{"formula": "InGa₃Se₄", "sg": "#156", "case": "carriers: holes", "xc": "full matrix elements in PBEsol, on HSE06's bands", "full-matrix-element hole mobility [cm² V⁻¹ s⁻¹]": 99}
{"formula": "TlLaS₂", "sg": "#166", "case": "carriers: holes", "xc": "full matrix elements in PBEsol, on HSE06's bands", "full-matrix-element hole mobility [cm² V⁻¹ s⁻¹]": 70}
{"formula": "boron nitride", "sg": "#187", "case": "carriers: holes", "xc": "full matrix elements in PBEsol, on HSE06's bands", "full-matrix-element hole mobility [cm² V⁻¹ s⁻¹]": 150}
{"formula": "Ga₂SiTe", "sg": "#122", "case": "carriers: holes", "xc": "full matrix elements in PBEsol, on HSE06's bands", "full-matrix-element hole mobility [cm² V⁻¹ s⁻¹]": 610}
{"formula": "Mo₂SeS₃", "sg": "#156", "xc": "full matrix elements in PBEsol, on HSE06's bands", "full-matrix-element hole mobility [cm² V⁻¹ s⁻¹]": 330}
{"formula": "Be2TeSe", "sg": "I-42d", "case": "carriers: holes", "xc": "full matrix elements in PBEsol, on HSE06's bands", "full-matrix-element hole mobility [cm² V⁻¹ s⁻¹]": 440}
{"formula": "Al₂SnTe", "sg": "#122", "case": "carriers: holes", "xc": "full matrix elements in PBEsol, on HSE06's bands", "full-matrix-element hole mobility [cm² V⁻¹ s⁻¹]": 220}
{"formula": "GaAlTeSe", "sg": "#186", "case": "carriers: holes", "xc": "full matrix elements in PBEsol, on HSE06's bands", "full-matrix-element hole mobility [cm² V⁻¹ s⁻¹]": 110}